Crystal; Case; Functional; Remark; Result
a-InGaZnO4 cooled at a rate of 270 × 10¹² K/s; "Zn atom (bonded to 4 O; 3.01 Å from the defect) at interstitial H (charge -1; as a hydroxyl; nearest metals Zn at 2.4 Å, Zn at 2.4 Å, In at 2.5 Å, Ga at 2.6 Å and In at 2.6 Å)"; r2SCAN meta-GGA; "such values missed their lab check; a learned potential made the glass; metals trap two of the electrons, and in HSE06 such forms are almost never as stable as charge +1"; "quadrupole coupling C_Q of ⁶⁷Zn 25.4 MHz; field-gradient asymmetry η 0.73"
monoclinic HfO2; nearest-neighbor H_i–Al_Hf pair, charge +1, spin 1/2, about C1 symmetry, nucleus: O with 1 Al at 1.99 Å and 3 Hf at 2.21 to 2.61 Å, 2.47 Å from the atom with the most spin; r²SCAN on HSE06 geometries; a lower, rearranged state exists; "quadrupole coupling eQVzz/h of ¹⁷O -2.30 MHz; net spin on the atom (in its Voronoi cell) 0.132 electrons"
M-phase (P21/c) Hf0.5Zr0.5O2 (001) film with 4 layers of metal ions and vacuum on both sides; layer-by-layer Hf/Zr alternation, 2 O per surface exchanged for F (2 F per O) in a 27 Å² cell; r²SCAN on r²SCAN+rVV10 geometries; not checked against measurements; "surface energy (mean of both faces, relative to the crystal and free HF and H2O at 0 K) -1.1 J/m2; energy relative to the bulk monoclinic (P21/c) phase and free HF and H2O at 0 K -456.9 meV per cation; energy of the crystal that it was cut from relative to the bulk monoclinic (P21/c) phase 0.3 meV per cation; energy change from the bare film (per O replaced by 2 F, taking up HF and giving off H2O, negative if favorable) -2.278 eV; magnitude of the difference between its faces' vacuum levels 0.05 eV"
β-Si3N4; Ag_i, global-minimum configuration found for each charge state; DD-r²SCAN; not checked against measurements; "relaxation volume (charge -1, Fermi level at the valence band top) 5.2 Å³; relaxation volume (charge -1, Fermi level at the conduction band bottom) 3.0 Å³; slope of the formation energy with tensile biaxial strain in the (001) plane (charge -1, Fermi level at the valence band top) -163 meV/%; slope of the formation energy with tensile strain under uniaxial stress along [100] (charge -1, Fermi level at the valence band top, minimum over orientations) -133 meV/%; slope of the formation energy with tensile strain under uniaxial stress along [100] (charge -1, Fermi level at the valence band top, maximum over orientations) 5 meV/%"
amorphous In-Ga-Zn oxide (In:Ga:Zn = 1:3:2); "Ga atom (bonded to 4 O; 2.54 Å from the defect) at interstitial H (charge -1; as a hydroxyl; nearest metals Zn at 2.2 Å, Ga at 2.5 Å, Ga at 2.7 Å, In at 2.8 Å and Ga at 3.0 Å)"; LAK on r²SCAN geometries; "such values missed their lab check; a learned potential made the glass; it may ionize in a larger cell; metals trap two of the electrons, and in HSE06 such forms are almost never as stable as charge +1; includes a lasting rearrangement of the glass"; quadrupole coupling C_Q of ⁷¹Ga -17.0 MHz
Hf adatom on free-standing O-doped 1H-WS2 monolayer (one upper-face S replaced by O); -; HSE06+rVV10 on r²SCAN+rVV10 geometries; not checked against measurements; "barrier to pass through the sheet from where it lands (from above) 3.29 eV; barrier to pass through the sheet from where it lands (from below) 1.67 eV"
gas-phase dissociative electron attachment e⁻ + nHexNH2 → CH3CH2CH2CH2CH2CH2 + NH2⁻; parent molecule: hexylamine; B2GP-PLYP-D3(BJ)//ωB97X-D3(BJ); not checked against measurements; thermochemical threshold energy at 0 K 2.88 eV
fluorine substituting for oxygen in amorphous indium gallium zinc oxide (In:Ga:Zn = 2:1:3); on O site, pre-defect bond distances to Zn/In/In = 1.89/2.05/2.12 Å, EC − EF = 0, w.r.t. ½F2 and ½O2; r2SCAN meta-GGA; "a learned potential made the glass; not checked against measurements; one site in one model; in a larger cell the conduction band may take its electrons; includes a lasting rearrangement of the glass"; formation energy (charge -1) 0.57 eV